Calculated properties

PBEsol predicts that monoclinic Co1 Li7 Mn4 O12 (space group #5) (remark: not the ground state) has a distance from lithium to the closest atom in its first coordination shell of 1.991 angstrom.
PBEsol gives monoclinic Co3 Li1 O6 (space group #12) a distance from lithium to the closest atom in its first coordination shell of 2.135 angstrom and a maximum first-shell bond length around lithium of 2.175 angstrom.
PBEsol gives Chevrel-phase LiMo6Se8 (+2% uniaxial strain along [1-100]) (remark: doubtful: the cell may not be fully relaxed) a distance from lithium to the closest atom in its first coordination shell of 2.507 angstrom and a maximum first-shell bond length around lithium of 2.507 angstrom.
PBEsol gives LiNbO3 (space group P21/c) a distance from lithium to the closest atom in its first coordination shell of 1.903 angstrom and a maximum first-shell bond length around lithium of 2.257 angstrom.
PBEsol gives monoclinic Ag1 Fe1 Li1 Te2 (space group #12) (remark: not the ground state) a distance from lithium to the closest atom in its first coordination shell of 2.683 angstrom and a maximum first-shell bond length around lithium of 2.683 angstrom.
PBEsol gives monoclinic Ag1 Li1 Se1 (space group #4) a distance from lithium to the closest atom in its first coordination shell of 2.595 angstrom and a maximum first-shell bond length around lithium of 3.363 angstrom.
PBE gives monoclinic Li3 Ni2 O6 Sb1 (space group #15) a distance from lithium to the closest atom in its first coordination shell of 1.983 angstrom and a maximum first-shell bond length around lithium of 2.280 angstrom.
PBE gives monoclinic Li1 Na2 S6 Sc3 (space group #10) a distance from lithium to the closest atom in its first coordination shell of 2.473 angstrom and a maximum first-shell bond length around lithium of 2.615 angstrom.
PBE predicts that monoclinic Hf1 Li5 P3 (space group #15) has a distance from lithium to the closest atom in its first coordination shell of 2.517 angstrom and a maximum first-shell bond length around lithium of 3.119 angstrom.
PBEsol gives monoclinic Cl3 Li2 N3 Na1 Sc3 (space group #8) a distance from lithium to the closest atom in its first coordination shell of 2.229 angstrom and a maximum first-shell bond length around lithium of 2.245 angstrom.